At the vdW-DF2 level, Bi2O2Se (I4/mmm) (+2.25% shear strain between [001] and [100]) shows a strain-induced change in total energy of 0.089 meV per atom and a tangential stress of 0.051 GPa.
According to HISS, Ge4Si7C (#156) (biaxially strained by +1.5% in the (0001) plane) has a strain-induced change in total energy of 6.104 meV per atom and an average in-plane stress (tensile positive) of 3.336 GPa.
According to PET-OMat-S (machine-learned potential), delafossite copper indium oxide ([1-100], [11-20] shear strain component = +1.5%) has a strain-induced change in total energy of 0.479 meV per atom and a tangential stress of 0.740 GPa.
At the MACE-MPA-0 (machine-learned potential) level, antiferrodistortive strontium titanate (-3% biaxial (001) strain at constant perpendicular cell length) shows a strain-induced change in total energy of 28.44 meV per atom and an average in-plane stress (tensile positive) of -13.18 GPa.